DFT (PBEsol) run on AlN in the flat-layer P6_3/mmc-type hexagonal structure (planarity imposed), with Mg on 6.25% and Mo on 2.08% of cation sites, zero external stress, random alloy modelled by one Al₄₄Mg₃MoN₄₈ SQS (remark: not checked against measurements) finished: energy above the wurtzite phase = 139.7 meV per formula unit
HSE06 on r²SCAN+rVV10 geometries run on zinc blende ZnO with Na on 16.7% of the cation sites and In on 16.7% of the cation sites, stress-free, one quasi-random Zn32Na8In8O48 cell (remark: not checked against measurements) finished: energy above the wurtzite phase = 9.0 meV per formula unit
r2SCAN meta-GGA run on Li-B codoped zincblende ZnO with 8.33% and 8.33% of the cations replaced, respectively, zero external stress, random alloy modelled by one Zn₄₀Li₄B₄O₄₈ SQS (remark: not checked against measurements) finished: energy above the wurtzite phase = -12.7 meV per formula unit
r2SCAN meta-GGA run on Sr-Hf codoped zincblende AlN with 8.33% and 8.33% of the cations replaced, respectively, zero external stress, random alloy modelled by one Al₄₀Sr₄Hf₄N₄₈ SQS (remark: not checked against measurements) finished: energy above the wurtzite phase = 51.8 meV per formula unit
r²SCAN+rVV10 run on rock-salt GaN co-doped with 8.33 at.% Li and 8.33 at.% P (cation basis), zero external stress, random alloy modelled by one Ga₄₀Li₄P₄N₄₈ SQS (remark: this method missed its lab check) finished: energy above the wurtzite phase = 653.6 meV per formula unit
r²SCAN+rVV10 run on rock salt AlN with Zn on 8.33% of the cation sites and Sn on 8.33% of the cation sites, stress-free, one quasi-random Al40Zn4Sn4N48 cell (remark: this method missed its lab check) finished: energy above the wurtzite phase = 381.9 meV per formula unit
DFT (PBEsol) run on GaN in the flat-layer P6_3/mmc-type hexagonal structure (planarity imposed), with Sr on 4.17% and Zr on 4.17% of cation sites, zero external stress, random alloy modelled by one Ga₄₄Sr₂Zr₂N₄₈ SQS (remark: not checked against measurements) finished: energy above the wurtzite phase = 403.0 meV per formula unit
DFT-LDA run on rock-salt GaN co-doped with 12.5 at.% Be and 12.5 at.% Ge (cation basis), zero external stress, random alloy modelled by one Ga₃₆Be₆Ge₆N₄₈ SQS (remark: the same calculation in r2SCAN+rVV10 missed its lab check) finished: energy above the wurtzite phase = 836.5 meV per formula unit
r²SCAN+rVV10 run on Cd-substituted ZnS in the layered hexagonal phase, kept flat, with Cd at 8.33% cation-site occupancy, zero external stress, random alloy modelled by one Zn₄₄Cd₄S₄₈ SQS (remark: not checked against measurements) finished: energy above the wurtzite phase = 333.6 meV per formula unit
r²SCAN+rVV10 run on B1-phase ZnO with Si occupying 2.08% of the cation sites and 2.08% of the cation sites vacant for charge compensation, zero external stress, random alloy modelled by one Zn₄₆SiO₄₈ SQS (remark: this method missed its lab check) finished: energy above the wurtzite phase = 124.0 meV per formula unit
DFT-LDA run on rock salt Al0.67Sc0.33N with As on 2.08% of the anion sites, zero external stress, random alloy modelled by one Al₃₂Sc₁₆N₄₇As SQS (remark: the same calculation in r2SCAN+rVV10 missed its lab check) finished: energy above the wurtzite phase = 63.5 meV per formula unit
r2SCAN meta-GGA run on rock salt Zn0.67Mg0.33O with Al on 4.17% of the cation sites and compensating vacancies on 2.08% of the cation sites, stress-free, one quasi-random Zn29Mg16Al2O48 cell (remark: the same calculation in r2SCAN+rVV10 missed its lab check) finished: energy above the wurtzite phase = 36.5 meV per formula unit
HSE06 on r²SCAN+rVV10 geometries run on GaN in the flat-layer P6_3/mmc-type hexagonal structure (planarity imposed), with Zn on 4.17% and Ge on 4.17% of cation sites, zero external stress, random alloy modelled by one Ga₄₄Zn₂Ge₂N₄₈ SQS (remark: not checked against measurements) finished: energy above the wurtzite phase = 481.0 meV per formula unit
DFT (PBEsol) run on ZnO in the flat-layer P6_3/mmc-type hexagonal structure (planarity imposed), with Li on 16.7% and In on 16.7% of cation sites, zero external stress, random alloy modelled by one Zn₃₂Li₈In₈O₄₈ SQS (remark: not checked against measurements) finished: energy above the wurtzite phase = 55.6 meV per formula unit
HSE06 on r²SCAN+rVV10 geometries run on (Zn, O)-codoped zb-AlN (Zn on 4.17% of cation sites, O on 4.17% of anion sites), zero external stress, random alloy modelled by one Al₄₆Zn₂N₄₆O₂ SQS (remark: not checked against measurements) finished: energy above the wurtzite phase = 48.4 meV per formula unit
HSE06 on r²SCAN+rVV10 geometries run on rock-salt ZnO co-doped with 25 at.% Li and 25 at.% In (cation basis), zero external stress, random alloy modelled by one Zn₂₄Li₁₂In₁₂O₄₈ SQS (remark: the same calculation in r2SCAN+rVV10 missed its lab check) finished: energy above the wurtzite phase = 18.4 meV per formula unit
DFT-LDA run on rock salt AlN with Ga on 8.33% of the cation sites and Lu on 8.33% of the cation sites, stress-free, one quasi-random Al40Ga4Lu4N48 cell (remark: the same calculation in r2SCAN+rVV10 missed its lab check) finished: energy above the wurtzite phase = 257.0 meV per formula unit
DFT-LDA run on B1-phase Zn₀.₆₇Mg₀.₃₃O with Si occupying 2.08% of the cation sites and 2.08% of the cation sites vacant for charge compensation, zero external stress, random alloy modelled by one Zn₃₀Mg₁₆SiO₄₈ SQS (remark: the same calculation in r2SCAN+rVV10 missed its lab check) finished: energy above the wurtzite phase = 16.1 meV per formula unit
r2SCAN meta-GGA run on Ca-doped AlN in the planar-constrained layered hexagonal phase (6.25% cation substitution, compensating vacancies at 2.08% of N sites), zero external stress, random alloy modelled by one Al₄₅Ca₃N₄₇ SQS (remark: not checked against measurements) finished: energy above the wurtzite phase = 190.6 meV per formula unit
r2SCAN meta-GGA run on layered hexagonal (held flat) AlN with Ca on 8.33% of the cation sites and Sn on 8.33% of the cation sites, stress-free, one quasi-random Al40Ca4Sn4N48 cell (remark: not checked against measurements) finished: energy above the wurtzite phase = 251.7 meV per formula unit
r2SCAN meta-GGA run on zinc blende AlN with Mg on 25% of the cation sites and W on 8.33% of the cation sites, stress-free, one quasi-random Al32Mg12W4N48 cell (remark: not checked against measurements) finished: energy above the wurtzite phase = 2.0 meV per formula unit
DFT (PBEsol) run on rock-salt AlN co-doped with 4.17 at.% Be and 4.17 at.% Ti (cation basis), zero external stress, random alloy modelled by one Al₄₄Be₂Ti₂N₄₈ SQS (remark: the same calculation in r2SCAN+rVV10 missed its lab check) finished: energy above the wurtzite phase = 197.8 meV per formula unit
DFT (PBEsol) run on ZnO in the flat-layer P6_3/mmc-type hexagonal structure (planarity imposed), with Na on 16.7% and Y on 16.7% of cation sites, zero external stress, random alloy modelled by one Zn₃₂Na₈Y₈O₄₈ SQS (remark: not checked against measurements) finished: energy above the wurtzite phase = 42.7 meV per formula unit
r2SCAN meta-GGA run on Na-doped zincblende Zn₀.₆₇Mg₀.₃₃O (8.33% cation substitution) with charge-compensating vacancies on 4.17% of the O sites, zero external stress, random alloy modelled by one Zn₂₈Mg₁₆Na₄O₄₆ SQS (remark: not checked against measurements) finished: energy above the wurtzite phase = 40.0 meV per formula unit